First-principles data

We ran WC on WRu3O8 in Cmmm and found that its density of states N(E) averaged over approximately EF ± 0.4 eV is 0.508 states/eV per atom.
We ran GW (G0W0@PBEsol) on Mg2ZnO3 in P-3m1 (+1% biaxial strain in the (0001) plane) and found that its theoretical smallest direct gap is 5.192 eV.
We ran PET-MAD-S 1.6 (machine-learned potential) on WC-type NbN and found that its lowest q = 0 optical phonon frequency ν_opt (minus sign if imaginary) is 501.9 cm⁻¹.
We ran PBE on MgCdZn3Te5 in R3m and found that its theoretical smallest direct gap is 0.836 eV.
We ran PBEsol on Nb6InPb in Pm-3 (biaxial ε∥ = -1.5%, (001) plane) and found that its density of states N(E) averaged over approximately EF ± 0.2 eV is 1.365 states/eV per atom, its E(ε) − E(0) is 5.659 meV atom⁻¹ and its mean in-plane stress σ∥ (positive = tensile) is -3.908 GPa.
We ran PBE on hexagonal close-packed Ni (AFM stacking of FM (11-20) layers) and found that its magnetic moment is 0.0 μB/atom. In experiments on Ni (fcc, Fm-3m), the saturation moment per atom is 0.6 μB.
We ran LDA on MnNiSe2 in R3m and found that its density of states N(E) averaged over approximately EF ± 0.2 eV is 0.603 states/eV per atom, its average band velocity magnitude at EF is 3.015 10⁵ m/s, its spin polarisation of the electronic states near the Fermi level is 28.03 % and its maximum spin magnetic moment on a single atom is 2.874 μB.
We ran PBEsol on CsKCl2 in R-3m (under 6 GPa) and found that its static relative permittivity is 4.